DFT results

## amorphous Ga2O3, reaction Ga-O + NH3 → Ga-NH2 + H-O of one molecule with one Ga-O bond, at one 1.79 Å bond picked for a low transition state and for a low product, with the attacked Ga bonded to 4 O, and the leaving O to 2 Ga at an angle of 103° to the bond
transition-state theory on r2SCAN+rVV10 results
remark: not checked against measurements; a learned potential made the glass; other bonds change too; may be several orders of magnitude too high; the search is unsure in glasses with a metal; rough, as the saddle's unstable mode wasn't resolved; the attacked bond doesn't fully break; no tunnelling or back reaction
log10 of the rate constant in s⁻¹ (once the molecule is beside the bond, 25 °C): -0.4